Computed values

crystal; symmetry; theory; electronic permittivity; refractive index; birefringence; reflectance below the gap; electronic polarisability [Å³ per formula unit]
RbAl(SeO4)2; P-3m1; HSE; 2.42; 1.56; 0.034; 0.047; 14.7
Fe2Cs3Br9; P6_3/mmc, No. 194; HSE; 3.62; 1.90; 0.035; 0.097; 50.8
PbCu2O2; C2/c; HSE; 6.62; 2.57; 0.109; 0.194; 11.7
MnLaSrN4; P2_1/m, No. 11; HSE; 5.48; 2.34; 0.223; 0.161; 15.7